Calculated properties

crystal  system  functional  remark  result
amorphous ternary oxide containing indium and zinc in a mole ratio of 1 to 5  Zn atom (bonded to 4 O; to 5 O without the defect; 3.71 Å from the defect) at an O vacancy holding one H (charge +1; as H on metal; the missing O was bonded to 4 Zn; nearest metals Zn at 1.8 Å, Zn at 1.8 Å, Zn at 2.4 Å, Zn at 2.9 Å and Zn at 3.1 Å)  DFT-r2SCAN  such values missed their lab check; a learned potential made the glass  C_Q (e²qQ/h) of ⁶⁷Zn 25.1 MHz; asymmetry parameter η of the electric field gradient tensor 0.73
amorphous InGaZnO4 of low density (5.53 g/cm³)  Zn atom (bonded to 4 O at 1.96 to 2.10 Å), defect-free, quenched sample 2  r2SCAN with semicore states  such values missed their lab check; a learned potential made the glass  C_Q (e²qQ/h) of ⁶⁷Zn -21.6 MHz